Computed values

| compound | symmetry | case | method | remark | result |
|---|---|---|---|---|---|
| gaseous TiOI2 | - | name: diiodooxotitanium | binary-encounter-Bethe (BEB) theory on G0W0 levels//ωB97X-D3(BJ) | not checked against measurements | peak total electron-impact ionization cross section 15.6 Å²; electron energy at the peak of the ionization cross section 60 eV |
| diffusion of the Si vacancy along the (112)[1-10] symmetric tilt grain boundary in C11b MoSi2 | - | - | DFT (PBEsol) | not checked against measurements | segregation energy from the same defect in bulk MoSi2 (negative if bound) -1.54 eV |
| amorphous Al2O3 sandwiched between TiN(001) electrodes with 5.2 additional O atoms/nm² | - | Ti atom (bonded to 6 N at 1.77 to 2.41 Å; bonded to the added N; in the electrode's outer plane) at N on O's site (1.9 Å into the amorphous Al2O3 from the electrode's outer plane) in a stack | r2SCAN ΔSCF | atoms' shifts narrowly missed their lab check; one small model of the interface; the stack has a lower, rebuilt form | core-level Ti 2p binding-energy shift (relative to the same atom without the defect) -0.54 eV |
| gas-phase ion-pair formation e⁻ + W(CO)4(NCMe) → W(CO)3(NCMe)⁻ (rearranged) + CO⁺ + e⁻ | - | NCMe: acetonitrile | B2GP-PLYP-D3(BJ)//ωB97X-D3(BJ) | not checked against measurements | thermochemical threshold energy at 0 K 13.93 eV |
| elemental ruthenium | P63/mmc | (0001)[2-1-10] shear loading, all other σij = 0 | r2SCAN meta-GGA | - | true shear stress (at 1.4% shear strain) 2.78 GPa; true shear stress (at 3.5% shear strain) 6.85 GPa; true shear stress (at 7% shear strain) 13.0 GPa |
| an adlayer of NH2 on Al/Ru-terminated RuAl(110) | - | 1.01 nm² cell | rev-vdW-DF2 | - | work function (1.0 per nm²) 4.53 eV; mean Bader charge per adsorbate (1.0 per nm²) -0.35 e; work function (3.9 per nm²) 3.67 eV; mean Bader charge per adsorbate (3.9 per nm²) -0.50 e; work function (5.9 per nm²) 3.11 eV; mean Bader charge per adsorbate (5.9 per nm²) -0.47 e |
| Nb self-adatom at a close-packed step on Nb(110) | - | - | DFT (PBEsol) | - | energy at the step's foot relative to the terrace -1.367 eV |
| amorphous In2O3 | - | In atom (bonded to 4 O; 3.09 Å from the defect) at interstitial H (charge +1; as a hydroxyl; nearest metals In at 2.6 Å, In at 2.7 Å, In at 3.1 Å, In at 3.3 Å and In at 3.4 Å) | r2SCAN meta-GGA | such values missed their lab check, which had only other elements; a learned potential made the glass; includes a lasting rearrangement of the glass | quadrupole coupling C_Q of ¹¹⁵In 255 MHz; field-gradient asymmetry η 0.67 |
| bare diamond(100), with symmetric dimers (2×1) | - | C atom (in CH3O; bonded to 3 H and O) of reacted MeOH (split into CH3O (on C) and H (on C)), coverage 0.99 per nm² | r2SCAN ΔSCF on r2SCAN+rVV10 geometries | not checked against measurements; other products may be lower | core-level C 1s binding-energy shift (relative to C bonded to 3 H and O in gaseous MeOH) -0.81 eV; initial-state part of the C 1s shift (relative to C bonded to 3 H and O in gaseous MeOH) 1.03 eV; final-state (screening) part of the C 1s shift (relative to C bonded to 3 H and O in gaseous MeOH) -1.84 eV |
| bare W(110) | - | C atom (in C2H6N; bonded to 3 H and N; one of 2 alike) of the adsorbed product of the step Hf(NMe2)4 → Hf(NMe2)3* + NMe2*, coverage 0.88 per nm² | r2SCAN ΔSCF on r2SCAN+rVV10 geometries | not checked against measurements; the product may have lower forms | core-level C 1s binding-energy shift (relative to C bonded to 3 H and N in gaseous Hf(NMe2)4, a mean over 8 such atoms, after adding the adsorbate-free surface's work function) -0.64 eV; initial-state part of the C 1s shift (relative to C bonded to 3 H and N in gaseous Hf(NMe2)4, a mean over 8 such atoms, after adding the adsorbate-free surface's work function) 1.83 eV; final-state (screening) part of the C 1s shift (relative to C bonded to 3 H and N in gaseous Hf(NMe2)4, a mean over 8 such atoms, after adding the adsorbate-free surface's work function) -2.47 eV |
| non-crystalline Ga-Zn oxide of metal composition Ga:Zn = 1:5 | - | Zn atom (bonded to 4 O; to 3 O without the defect; 3.49 Å from the defect) at an O vacancy (charge 0; the missing O was bonded to 2 Ga and 1 Zn; nearest metals Ga at 1.6 Å, Ga at 1.8 Å, Zn at 2.5 Å, Zn at 3.0 Å and Zn at 3.4 Å) | LAK on r2SCAN geometries | such values missed their lab check; a learned potential made the glass; the sign means little, as η is near 1 | quadrupole coupling C_Q of ⁶⁷Zn 40.1 MHz |
| wurtzite gallium mononitride | P63mc | nearest-neighbor Mn_Ga–N_i pair, charge 0, spin 5/2, about C1 symmetry, nucleus: N with 1 N at 1.30 Å, 1 Ga at 1.85 Å and 1 Mn at 1.89 Å, part of the defect, 1.89 Å from the atom with the most spin | r2SCAN on HSE06 geometries | a state with opposed spins is lower; not HSE06's ground state | quadrupole coupling eQVzz/h of ¹⁴N -1.71 MHz; net spin on the atom (in its Voronoi cell) 0.530 electrons |
| RuO2 | P42/mnm | rutile-type structure, in shear on (110) along [001], other stresses relaxed | r2SCAN meta-GGA | not checked against measurements; run without spin, though a magnetic state lies lower at the highest stress; in r2SCAN an instability sets in before the peak; the crystal gives way abruptly | engineering shear strain at the peak stress 28.9 % |
| a 6-atom Re cluster on bare rutile TiO2(110) | - | lowest form found, unreacted with the surface | r2SCAN+rVV10 | this method missed its lab check; depends on the slab's thickness | energy per atom relative to the bulk metal 2.65 eV; binding energy per atom against free atoms (positive if bound) 5.31 eV; energy to split into adsorbed clusters of 3 and 3 atoms 3.65 eV |
| tetragonal P42/nmc ZrO2 with Ba substituting 6.25% of the cation sites and charge-compensating vacancies on 3.12% of the O sites | - | lattice-matched to the polar phase's (001) plane under 0% biaxial strain, own minimum-energy orientation, cation disorder from a single Zr30Ba2O62 SQS | r2SCAN+rVV10 | this method missed its lab check; the tetragonal cell is distorted, and is tetragonal only on average | energy relative to the polar Pca21 film 33.0 meV per formula unit |
| interstitial N at the metastable form of the coincidence interface of Si-terminated NiSi2(111) with N-terminated TiN(111) | - | 0.88 nm² of interface per solute atom, surface cell ratio 7:12, relative rotation 10.9°, residual TiN strain -2.8% / -2.8% | r2SCAN meta-GGA | this method missed its lab check; an idealized interface, with no sites tried inside the TiN; the clean interface may be only metastable; the fracture surfaces are metastable; the conductor would break within itself first | Rice-Wang change in the work of separation per solute atom (negative if embrittling) (solute on the NiSi2 fracture surface) -0.40 eV; change in the work of separation per area (solute on the NiSi2 fracture surface) -0.07 J/m² |
| fluorinated monoclinic ZrO2(-111), with 18.0 F per nm² | - | reaction Zr* + F* + CH3COOH(g) → Zr(CH3COO)* + HF(g) at a top Zr atom (originally bonded to 6 F; already out on the surface, 6.4 Å from its lattice site), in a rebuilt form of the surface, 1.33 nm² cell | RPBE//r2SCAN+rVV10 | not checked against measurements; the surface has many rebuilt forms, and lower ones may exist; the surface is metastable, as it has a lower form | reaction energy of the ligand's uptake 0.63 eV |
| zinc blende gallium monoarsenide | - | nearest-neighbor N_As–O_As pair, charge 0, spin 1/2, about Cs symmetry, nucleus: N with 4 Ga at 2.03 to 2.07 Å, part of the defect, 2.07 Å from the atom with the most spin | PBEsol on HSE06 geometries | this charge is never the stable one | isotropic ¹⁴N hyperfine coupling a 30.4 MHz; axial ¹⁴N hyperfine coupling b (A∥ = a + 2b) 3.14 MHz; quadrupole coupling eQVzz/h of ¹⁴N -0.27 MHz; net spin on the atom (in its Voronoi cell) 0.077 electrons |
| Si32C16O48H32 supercell representing OSG (SiCOH) with one CH2 bridge per three oxygen bridges | - | reaction Si-C + HBr → Si-Br + H-C of one molecule with one Si-C bond, for one 1.87 Å Si–C bond selected for low transition-state energy, attacked Si coordinated by 2 O and 2 C, leaving C by 2 H and 2 Si, at 109°, 110° and 111° to the breaking bond | r2SCAN+rVV10 | this method missed its lab check on reaction energies; the glass is a bond-switching model | free energy of reaction (each gas at 1 bar, 25 °C) 0.69 eV; free energy of reaction (each gas at 1 bar, 400 °C) 1.26 eV; free energy of reaction (each gas at 1 bar, 900 °C) 2.00 eV |
| (OH + H)/AlN(10-10) at full coverage (one OH atop each surface Al, one H atop each surface N) | - | band of the antisymmetric Hf-N stretch of N bonded to two C and Hf (mixed with the rock of CH3 bonded to N; skeletal bend at N bonded to two C and Hf; 2 modes per cell) at the reacting site after the step O-H* + Hf(NMe2)4 → O-Hf(NMe2)3* + HNMe2, cell area 0.9 nm² | r2SCAN+rVV10 | noisy force constants; the product may have lower forms | Cartesian force constant between the bond's two atoms (along the bond) 14.7 eV/Å²; share of the named motion in the band 37 % |
| polar orthorhombic (Pca21) HfO2 with Ti on 12.5% of the cation sites | - | (001) film at +2% biaxial strain, one quasi-random Hf28Ti4O64 cell, lowest unconstrained path found for polarization reversal in 32 formula units | r2SCAN+rVV10 | - | volume per cation site (at the transition state) 33.63 Å³; calculated band gap (at the transition state) 3.4 eV |
| gas-phase ligand exchange Ru(Et)Cp(CO)2 + TiCl4 = RuClCp(CO)2 + Ti(C2H5)Cl3 | - | - | ωB97M-V//ωB97X-D3(BJ) | not checked against measurements | activation enthalpy at 298 K (from separated reactants, singlet path) 117.5 kJ/mol |
| F-doped amorphous Ga-Zn-O (one F_O, Ga:Zn = 5:1) | - | at an O position whose bonds measured 1.80 and 1.83 Å to Ga and 2.03 Å to Zn before the defect was introduced | DD-PBE0 | a learned potential made the glass; not checked against measurements; one site in one model | Fermi level, counted upwards from the conduction band minimum, at which the ion takes two electrons and parts into a neutral O vacancy and a distant ion (charge +1) -0.69 eV |
| one Li atom on free-standing pristine monolayer 1H-WSe2, at 2% biaxial tension | - | where it lands, in a periodic sheet of 81 atoms | HSE06+rVV10 on r2SCAN+rVV10 geometries | the spin state depends on the k-mesh | highest filled level relative to the vacuum (on the atom's side) -3.75 eV; lowest empty level relative to the vacuum (on the atom's side) -3.49 eV |